Calculated properties

Q: What does LAK on r2SCAN geometries give for an O atom (neighbours Ga at 1.92 Å (which has 4 O), Ga at 1.97 Å (4 O), In at 2.26 Å (4 O); 2.54 Å from the defect) at an O vacancy (charge +1; the missing O was bonded to 3 In and 1 Ga; nearest metals In at 1.9 Å, In at 2.1 Å, Ga at 2.4 Å, In at 2.6 Å and In at 3.8 Å) in amorphous ternary oxide containing indium and gallium in a mole ratio of 1 to 1 (remark: not checked against measurements; a learned potential made the glass; this form is never the stable one in HSE06)?
A: The Fermi contact coupling A_iso of ¹⁷O is -54.4 MHz, the ¹⁷O hyperfine principal value (smallest in magnitude) is -44.4 MHz, the ¹⁷O hyperfine principal value (intermediate in magnitude) is -44.7 MHz and the ¹⁷O hyperfine principal value (largest in magnitude) is -74.2 MHz.

Q: What does DFT (r2SCAN) give for an O atom (neighbours Ga at 1.86 Å (which has 4 O), Ga at 1.93 Å (5 O), In at 2.20 Å (4 O); 3.37 Å from the defect) at an O vacancy (charge +1; the missing O was bonded to 2 In and 1 Ga; nearest metals In at 2.0 Å, In at 2.1 Å, Ga at 2.8 Å, Zn at 3.7 Å and Ga at 3.8 Å) in amorphous oxide with a metal composition of In:Ga:Zn = 2:1:1 (remark: not checked against measurements; a learned potential made the glass; this form is never the stable one in HSE06)?
A: The Fermi contact coupling A_iso of ¹⁷O is -41.3 MHz, the ¹⁷O hyperfine principal value (smallest in magnitude) is -31.6 MHz, the ¹⁷O hyperfine principal value (intermediate in magnitude) is -31.8 MHz and the ¹⁷O hyperfine principal value (largest in magnitude) is -60.4 MHz.

Task: estimate the DFT (r2SCAN) result for an O atom (neighbours Ga at 1.90 Å (which has 3 O), Zn at 2.03 Å (4 O), In at 2.18 Å (6 O), In at 2.64 Å (6 O); 2.86 Å from the defect) at an O vacancy (charge +1; the missing O was bonded to 1 Ga and 2 Zn; nearest metals Ga at 1.7 Å, Zn at 2.1 Å, Zn at 2.4 Å, Ga at 3.2 Å and Ga at 3.4 Å) in InGaZnO₄ (amorphous) (remark: not checked against measurements; a learned potential made the glass; it may ionize in a larger cell; this form is never the stable one in HSE06).
Answer: Fermi contact coupling A_iso of ¹⁷O -94.0 MHz, ¹⁷O hyperfine principal value (smallest in magnitude) -86.0 MHz, ¹⁷O hyperfine principal value (intermediate in magnitude) -86.0 MHz and ¹⁷O hyperfine principal value (largest in magnitude) -111 MHz

Task: estimate the DFT (r2SCAN) result for an O atom (neighbours Ga at 1.84 Å (which has 4 O), Zn at 1.91 Å (4 O), Zn at 1.99 Å (5 O); 2.96 Å from the defect) at an O vacancy holding one H (charge 0; as H on metal; the missing O was bonded to 3 Ga; nearest metals Ga at 1.5 Å, Ga at 2.0 Å, Ga at 2.7 Å, Zn at 2.8 Å and Zn at 3.4 Å) in amorphous ternary oxide containing gallium and zinc in a mole ratio of 2 to 1 (remark: not checked against measurements; a learned potential made the glass; this form is never the stable one in HSE06).
Answer: Fermi contact coupling A_iso of ¹⁷O -63.2 MHz, ¹⁷O hyperfine principal value (smallest in magnitude) -46.9 MHz, ¹⁷O hyperfine principal value (intermediate in magnitude) -47.1 MHz and ¹⁷O hyperfine principal value (largest in magnitude) -95.5 MHz

Task: estimate the DFT (r2SCAN) result for an O atom (neighbours Ga at 1.83 Å (which has 3 O), Zn at 2.17 Å (4 O), In at 2.21 Å (5 O), In at 2.22 Å (6 O); 3.08 Å from the defect) at an O vacancy (charge +1; the missing O was bonded to 1 In, 1 Ga and 2 Zn; nearest metals Ga at 1.7 Å, Zn at 2.1 Å, Zn at 2.2 Å, In at 2.4 Å and Zn at 3.5 Å) in amorphous oxide with a metal composition of In:Ga:Zn = 4:2:3 (remark: not checked against measurements; a learned potential made the glass; this form is never the stable one in HSE06).
Answer: Fermi contact coupling A_iso of ¹⁷O -29.7 MHz, ¹⁷O hyperfine principal value (smallest in magnitude) -18.1 MHz, ¹⁷O hyperfine principal value (intermediate in magnitude) -18.2 MHz and ¹⁷O hyperfine principal value (largest in magnitude) -52.6 MHz

Task: estimate the DFT (r2SCAN) result for an O atom (neighbours In at 2.03 Å (which has 5 O), In at 2.06 Å (4 O), Zn at 2.06 Å (5 O); 3.49 Å from the defect) at an O vacancy holding one H (charge 0; as H on metal; the missing O was bonded to 1 In and 2 Zn; nearest metals Zn at 1.8 Å, Zn at 2.2 Å, Zn at 2.8 Å, In at 3.0 Å and Zn at 3.3 Å) in amorphous oxide with a metal composition of In:Ga:Zn = 1:1:2 (remark: not checked against measurements; a learned potential made the glass; it may ionize in a larger cell; this form is never the stable one in HSE06).
Answer: Fermi contact coupling A_iso of ¹⁷O -71.0 MHz, ¹⁷O hyperfine principal value (smallest in magnitude) -55.0 MHz, ¹⁷O hyperfine principal value (intermediate in magnitude) -55.0 MHz and ¹⁷O hyperfine principal value (largest in magnitude) -103 MHz

Task: estimate the HSE06 on r2SCAN geometries result for an O atom (neighbours In at 2.09 Å (which has 4 O), In at 2.21 Å (6 O), In at 2.26 Å (6 O), In at 2.27 Å (4 O); 2.47 Å from the defect) at an O vacancy (charge +1; the missing O was bonded to 2 In and 2 Zn; nearest metals Zn at 1.7 Å, In at 2.1 Å, Zn at 2.3 Å, In at 2.4 Å and In at 3.8 Å) in amorphous In-Ga-Zn oxide (In:Ga:Zn = 3:1:1) (remark: not checked against measurements; a learned potential made the glass; it may ionize in a larger cell; this form is never the stable one in HSE06).
Answer: Fermi contact coupling A_iso of ¹⁷O -87.0 MHz, ¹⁷O hyperfine principal value (smallest in magnitude) -73.0 MHz, ¹⁷O hyperfine principal value (intermediate in magnitude) -74.0 MHz and ¹⁷O hyperfine principal value (largest in magnitude) -113 MHz

Task: estimate the LAK on r2SCAN geometries result for an O atom (neighbours Ga at 1.83 Å (which has 4 O), In at 2.09 Å (5 O), In at 2.23 Å (6 O); 2.51 Å from the defect) at an O vacancy holding two H (charge +1; as H2; the missing O was bonded to 4 Ga; nearest metals Ga at 1.9 Å, Ga at 2.2 Å, Ga at 2.3 Å, Ga at 2.3 Å and Ga at 3.3 Å) in amorphous ternary oxide containing indium and gallium in a mole ratio of 1 to 2 (remark: not checked against measurements; a learned potential made the glass; this form is never the stable one in HSE06).
Answer: Fermi contact coupling A_iso of ¹⁷O -61.2 MHz, ¹⁷O hyperfine principal value (smallest in magnitude) -52.3 MHz, ¹⁷O hyperfine principal value (intermediate in magnitude) -52.8 MHz and ¹⁷O hyperfine principal value (largest in magnitude) -78.5 MHz

Task: estimate the LAK on r2SCAN geometries result for an O atom (neighbours Ga at 1.87 Å (which has 4 O), Zn at 1.97 Å (4 O), In at 2.08 Å (4 O), Zn at 2.37 Å (5 O); 5.29 Å from the defect) at an O vacancy holding one H (charge 0; as H on metal; the missing O was bonded to 2 Ga and 1 Zn; nearest metals Ga at 1.9 Å, Zn at 1.9 Å, Ga at 2.5 Å, Ga at 3.2 Å and In at 3.4 Å) in amorphous oxide with a metal composition of In:Ga:Zn = 1:3:2 (remark: not checked against measurements; a learned potential made the glass; this form is never the stable one in HSE06).
Answer: Fermi contact coupling A_iso of ¹⁷O -69.7 MHz, ¹⁷O hyperfine principal value (smallest in magnitude) -56.5 MHz, ¹⁷O hyperfine principal value (intermediate in magnitude) -56.8 MHz and ¹⁷O hyperfine principal value (largest in magnitude) -95.7 MHz

Task: estimate the LAK on r2SCAN geometries result for an O atom (neighbours Ga at 1.85 Å (which has 3 O), Ga at 1.93 Å (5 O), Ga at 2.04 Å (6 O); 3.45 Å from the defect) at interstitial H (charge 0; as a hydroxyl; nearest metals Ga at 2.1 Å, Ga at 2.4 Å, In at 2.7 Å, Ga at 2.7 Å and Ga at 3.3 Å) in amorphous ternary oxide containing indium and gallium in a mole ratio of 1 to 5 (remark: not checked against measurements; a learned potential made the glass; this form is never the stable one in HSE06).
Answer: Fermi contact coupling A_iso of ¹⁷O -52.5 MHz, ¹⁷O hyperfine principal value (smallest in magnitude) -40.4 MHz, ¹⁷O hyperfine principal value (intermediate in magnitude) -41.0 MHz and ¹⁷O hyperfine principal value (largest in magnitude) -76.2 MHz

Task: estimate the LAK on r2SCAN geometries result for an O atom (neighbours Zn at 1.99 Å (which has 4 O), In at 2.10 Å (5 O), In at 2.17 Å (6 O), In at 2.18 Å (5 O); 2.84 Å from the defect) at an O vacancy (charge +1; the missing O was bonded to 2 In and 1 Zn; nearest metals In at 2.0 Å, In at 2.1 Å, Zn at 2.3 Å, Zn at 2.9 Å and Ga at 3.6 Å) in amorphous In-Ga-Zn oxide (In:Ga:Zn = 2:1:2) (remark: not checked against measurements; a learned potential made the glass; it may ionize in a larger cell; this form is never the stable one in HSE06).
Answer: Fermi contact coupling A_iso of ¹⁷O -66.0 MHz, ¹⁷O hyperfine principal value (smallest in magnitude) -58.6 MHz, ¹⁷O hyperfine principal value (intermediate in magnitude) -58.8 MHz and ¹⁷O hyperfine principal value (largest in magnitude) -80.5 MHz

Q: What does HSE06 on r2SCAN geometries give for an O atom (neighbours Ga at 1.90 Å (which has 4 O), Ga at 1.91 Å (5 O), Ga at 1.95 Å (4 O); 2.4 Å from the defect) at interstitial H (charge 0; as H on metal; nearest metals Ga at 1.8 Å, Ga at 1.9 Å, Ga at 2.4 Å, Ga at 2.9 Å and Ga at 3.0 Å) in Ga₂O₃ (amorphous) (remark: a learned potential made the glass; the structure isn't a minimum in HSE06; this form is never the stable one in HSE06)?
A: The Fermi contact coupling A_iso of ¹⁷O is -55.9 MHz, the ¹⁷O hyperfine principal value (smallest in magnitude) is -43.4 MHz, the ¹⁷O hyperfine principal value (intermediate in magnitude) is -43.7 MHz and the ¹⁷O hyperfine principal value (largest in magnitude) is -80.5 MHz.